formula & symmetry & theory & remark & energy relative to the wurtzite structure [meV/atom] \\
\hline
zinc-blende CdSe & F4̄3m & LDA & doubtful: it includes the strain energy of another functional's geometry & -1.94 \\
zinc-blende ZnO & - & PBEsol & - & 6.82 \\
BN & P6̄m2 & r2SCAN+rVV10 & - & -44.89 \\
ZnTe & - & r2SCAN & - & -6.02 \\